First-principles data

Formula; Symmetry; System; Theory; Remark; Result
kotoite-type Mg₃B₂O₆; -; -1.5% biaxial strain in the (010) plane; DFT (PBEsol); -; "d_max from Mg to its first coordination shell 2.118 Å; relative change in the (010) interplanar spacing 0.923 %"
MgPd₃; Cmmm; -; DFT (PBE); -; d_max from Mg to its first coordination shell 2.948 Å
ordered Mg₀.₇₅Zn₀.₂₅O; Imm2; -1% uniaxial strain along [100]; DFT (PBE); -; "d_max from Mg to its first coordination shell 2.159 Å; mean transverse normal strain 0.376 %"
MgCuZn; Imma; +1% uniaxial strain along [100]; DFT (PBEsol); -; "d_max from Mg to its first coordination shell 3.097 Å; mean transverse normal strain -0.202 %"
MgCd₂SeTe₂; Cm; +3% uniaxial strain along [010]; DFT (PBEsol); -; "d_max from Mg to its first coordination shell 2.796 Å; mean transverse normal strain -1.077 %"
ordered Mg₀.₅Cd₀.₅WO₄; P2; -; r2SCAN meta-GGA; doubtful; d_max from Mg to its first coordination shell 2.217 Å
ordered MgSn₀.₅Si₀.₅N₂; C2; +3.6% biaxial strain in the (001) plane; r2SCAN meta-GGA; -; "d_max from Mg to its first coordination shell 2.178 Å; relative change in the (001) interplanar spacing -2.982 %"
MgZn₂O₃; Imm2; -0.8% biaxial strain in the (001) plane; DFT (PBEsol); -; d_max from Mg to its first coordination shell 1.967 Å
orthorhombic magnesium silicon nitride; Pna2₁; +3% biaxial strain in the (010) plane; DFT (PBEsol); -; "d_max from Mg to its first coordination shell 2.166 Å; relative change in the (010) interplanar spacing -2.324 %"
ordered Mg₀.₄Zn₀.₆O; Imm2; -0.75% biaxial strain in the (001) plane; DFT (PBEsol); -; "d_max from Mg to its first coordination shell 1.969 Å; relative change in the (001) interplanar spacing 1.159 %"
Mg₃Al₂N₄; C2/c; +1.2% uniaxial strain along [100]; r2SCAN meta-GGA; -; d_max from Mg to its first coordination shell 2.710 Å
Rb₂Mg₈YLuSb₈; C2/m; -2% biaxial strain in the (001) plane; DFT (PBEsol); -; "d_max from Mg to its first coordination shell 3.313 Å; relative change in the (001) interplanar spacing 1.447 %"
MgCoO2; Pmmm; +1% biaxial strain in the (100) plane; DFT-LDA; -; "d_max from Mg to its first coordination shell 2.099 Å; relative change in the (100) interplanar spacing -0.744 %"
Mg₂Cu; Fddd; +1% uniaxial strain along [010]; r2SCAN meta-GGA; -; "d_max from Mg to its first coordination shell 3.391 Å; mean transverse normal strain -0.205 %"
MgZnGeO₄; I2₁2₁2₁; -; DFT (PBE); -; d_max from Mg to its first coordination shell 1.986 Å
magnesium metasilicate (MgSiO₃); C2/m; +4.5% biaxial strain in the (001) plane; DFT (PBEsol); -; "d_max from Mg to its first coordination shell 2.468 Å; relative change in the (001) interplanar spacing -1.469 %"